Computed values

[rev-vdW-DF2] IrCp(CO) adsorbed on Al/Ir-terminated IrAl(110): smallest bond length between Ir of the adsorbate and Al of the surface = 2.49 angstrom, shortest Ir_ads–Ir_surf distance = 2.81 angstrom, smallest bond length between C of the adsorbate and Ir of the surface = 1.99 angstrom, length of the longest Ir-C bond within the adsorbed species = 2.30 angstrom, largest C-C bond length inside the adsorbate = 1.45 angstrom, adsorbate C–O bond length = 1.19 angstrom